KLiBaBr4 (P21/m) by r2SCAN+rVV10 -> heat of formation -2.1 eV per atom